Simulation summary

In4Ge3 (R-3m)
functional: r2SCAN
energy of formation: 0.1 eV/atom

BaSc2Te4O12 (P-1)
functional: HSE06
volume: 17 Å³/atom

TiCo$_2$PtAl$_2$ (Amm2, #38)
functional: PET-OMat-S (machine-learned potential)
volume: 13 Å³/atom

PbHgSe$_2$ (P3m1, #156)
functional: PBEsol
mean electron mass: 0.12 m_e

Mg$_3$ZnV$_2$O$_8$ (R-3m, #166), uniaxial strain ε = +2.4% along [0001]
functional: LAK
net moment: 0.1 μB/atom

SnMg$_5$Se$_4$Te$_2$ (P3m1, #156)
functional: WC
volume: 31 Å³/atom

Rb$_4$Te$_3$Se (Pm, #6), +3% (001) biaxial strain
functional: rMS-RPBEl
calculated band gap: 1.4 eV

Mg$_2$LaAs$_2$ (P-3m1, #164), +4.5% (0001) biaxial strain
functional: HSE06
density of states within about 0.2 eV of the Fermi level: 0.358 states/eV per atom

MgPt5Sn (P4/mmm)
functional: rVV10
lowest optical phonon at the zone centre (negative if imaginary): 59.46 cm⁻¹

Mg$_3$Cd$_2$ZnSe$_6$ (P-4m2, #115)
functional: PET-MAD-S 1.6 (machine-learned potential)
energy of formation: -1.1 eV/atom

ZrTi$_2$VC$_4$ (C2/m, #12), -1.2% (001) biaxial strain
functional: PBEsol
volume: 10 Å³/atom

Fe$_2$Co$_3$Ni$_4$ (C2/m, #12)
functional: PBEsol
mean distance from the Ni site to its 12 nearest neighbours: 2.464 Å